When P_Si at the coincidence interface of tetragonal MoSi$_{2}$(110) with TiN(001) (solute coverage 1 atom per 1.06 nm², 6:12 coincidence cell, 1.7° rotation, TiN strained 2.7% and -3.8%) is calculated with r2SCAN (remark: not checked against measurements; an idealized interface, with no sites tried inside the TiN), the E$_{seg}$ at the TiN fracture surface vs. a bulk MoSi$_{2}$ substitutional site (negative = bound) is 0.84 eV.